Computed values

crystal & case & theory & remark & d(C–H) at the transition state for the bond being cleaved [Å] & magnitude of the imaginary vibrational wavenumber at the saddle point, slab kept rigid [cm^-1] & net Bader charge on the adsorbate in the activated complex [e] & zero-point energy correction to the forward activation energy [eV] \\
\hline
elementary step cyclo[C(CH2O)CHCHCHCH]* → cyclo[C(CHO)CHCHCHCH]* + H* on the Pt(111) surface & - & rev-vdW-DF2 & - & 1.52 & 632 & -0.13 & -0.18 \\
elementary step cyclo[CCCH2CHCCHCHCH]* → cyclo[CCCHCHCCHCHCH]* + H* on the Rh(100) surface & - & rev-vdW-DF2 & - & 1.57 & 790 & -0.60 & -0.21 \\
the reaction (CH3)2NNH2* → CH3N(CH2)NH2* + H* on Ru(0001) precovered with 1.3 PhEt per nm² & 1.59 nm² cell, PhEt: ethylbenzene & rev-vdW-DF2 & - & 1.45 & 983 & -0.04 & -0.16 \\
the reaction HCOOH* → COOH* + H* on Mo(321) precovered with 3.0 (CH3)3CN per nm² & 1.67 nm² cell & rev-vdW-DF2 & the layer has a lower arrangement that the search missed; counts from the reactant's rearranged layer; the search may have missed a lower arrangement of the layer & 1.40 & 546 & -0.94 & -0.12 \\